According to PBEsol, bcc Fe (space group Im-3m) has a compression modulus of 222 GPa. Measurements on it find a bulk modulus of 168 GPa (293 K).

According to LDA, TaTiC (space group P3m1) has a theoretical energy gap of 0.00 eV.